DFT results

Within rVV10, a tungsten atom occupying a selenium lattice site (W$_\text{Se}$) (site 1 of 2) in 3R-gallium monoselenide (site fraction 1/14) is found to have a substitution energy of 5.74 eV.

A barium atom occupying a strontium lattice site (Ba$_\text{Sr}$) (site 3 of 3) in Sr$_{3}$CaRu$_{2}$O$_{9}$ (strontium calcium ruthenium oxide) (P2$_{1}$/c) (site fraction 1/12) was studied in HSE (remark: not the ground state; doubtful: it includes the strain energy of another functional's geometry), where its substitution energy equals 0.05 eV.